* the aqueous cleavage of the Si-N bond of Si(NH2)2(OH)-NHSiH3 (a cluster model of silicon nitride) by water (helped by acetic acid), 3 further explicit waters, etchant at 1 mol/L, associative path: ωB97M-V/SMD//B3LYP-D4 (remark: this method missed its lab check) electronic energy of the sixth intermediate relative to the separated reactants (adduct) -132.3 kJ/mol, electronic energy of the seventh transition state relative to the separated reactants (Si-N breaks) -110.1 kJ/mol, ΔE_elec of the product complex vs. separated reactants -162.0 kJ/mol
* H3O⁺-promoted hydrolysis of the Si–N bond of the Si3N4 model cluster Si(NH2)2F-NHSiH3 in water, microsolvated by 6 extra waters, 1 mol/L etchant, associative route: ωB97M-V/SMD//B3LYP-D4 (remark: this method missed its lab check) electronic energy of the sixth intermediate relative to the separated reactants (adduct) -184.1 kJ/mol, electronic energy of the seventh transition state relative to the separated reactants (Si-N breaks) -150.4 kJ/mol, ΔE_elec of the product complex vs. separated reactants -179.1 kJ/mol